First-principles data

Q: What does LDA give for CNaOP (R3m)?
A: The reciprocal of the direction-averaged inverse hole effective mass is 1.096 mₑ.